First-principles data

Calculations on Cd3TeO6 in R-3 with an optimally tuned hybrid (PBE-based) yield a tuned share of exact exchange at short range of 23.4 % and a spread of the Wannier function that it's tuned on of 0.99 Å².
Calculations on a neutral Ga vacancy in LiRh3Ga2 in Cmmm with r²SCAN yield a change of the net moment by a vacancy of 0.00 μB.
With optB86b-vdW, we obtain for Ta2Te3 in C2/m a density of 9.44 g/cm³, an energy above competing phases of -11 meV/atom and a states at Fermi level of 0.48 per eV per atom.
Calculations on the CuMg2Zn3(10-10) surface in P63/mmc (slab: large) with RPBE yield an adsorption energy of H by RPBE of 0.01 eV, an adsorption energy of CH3 by RPBE of 0.94 eV and an adsorption energy of H less that of CH3 by RPBE of -0.93 eV.
With r²SCAN, we obtain for Al3GeSr in P4/mmm a formation energy of -0.29 eV per atom.
With a learned potential, on a structure that the potential relaxed and DFT didn't, we obtain for Ca6Mg19Sn4 in F-43m a volume by a learned potential, on a structure that it relaxed and DFT didn't of 26.01 Å³ per atom, a formation energy by a learned potential, on a structure that it relaxed and DFT didn't of -0.138 eV per atom and an energy above rivals by a learned potential, on a structure that it relaxed and DFT didn't of 147 meV per atom.
With r2SCAN+U, we obtain for CrCs2F6Na in Fm-3m a shear modulus of 21 GPa and a Young's modulus of 55 GPa.
With r2SCAN+D4, we obtain for Ge3Sb2Se6 in P3m1 a density of 5.51 g/cm³ and an energy above competing phases of 70 meV/atom.